{"compound": "hexagonal SiC", "space_group": "No. 186", "system": "primary knock-on silicon atom, polytype 4H, PKA site: one of the inequivalent sites, coordination: 4 C, cell: 192 atoms, 0 K, recoil angle: ~3° to [0001] and 3° to a bonded neighbor's direction, impact parameter: 0.1 Å to C at 1.9 Å along the recoil axis, recoil energy: 61.6 eV, one trajectory", "method": "r2SCAN molecular dynamics", "distance of the struck atom from its site (at 414.27 fs) [Å]": 1.59, "distance of the struck atom from its site (at 621.47 fs) [Å]": 1.79}
{"compound": "AlF3", "system": "recoiling Al atom, α-AlF3 structure, bonded to 6 F, 176-atom cell at 0 K, kicked along [-0.73 1 -0.27 0.68], 43° from pointing at a bonded neighbour, on a line that passes 0.8 Å from the F atom 3.6 Å ahead, one trajectory after a recoil of 29.7 eV", "method": "r2SCAN molecular dynamics", "distance of the struck atom from its site (at 36.16 fs) [Å]": 2.89, "distance of the struck atom from its site (at 53.35 fs) [Å]": 3.51, "distance of the struck atom from its site (at 80.09 fs) [Å]": 3.27, "distance of the struck atom from its site (at 123.17 fs) [Å]": 2.64, "distance of the struck atom from its site (at 181.71 fs) [Å]": 2.13, "distance of the struck atom from its site (at 272.7 fs) [Å]": 1.81}